According to r2SCAN+rVV10, initially bare Ir(111), after adsorbing 15.7 F per nm² (0.76 nm² cell) (remark: this method missed its lab check on level shifts) has a work function Φ of 8.90 eV and a work function change upon surface modification of 3.25 eV.